Simulation summary

r2SCAN on r2SCAN+rVV10 geometries run on unsupported (101) nanosheet comprising 8 cationic layers of orthorhombic Pca21-Hf0.5Zr0.5O2, polar axis c, Hf and Zr in alternate planes, at +3% biaxial strain, bare (remark: not checked against measurements) finished: bulk energy difference ΔE (equally strained parent crystal minus unstrained monoclinic P21/c) = 106.5 meV per cation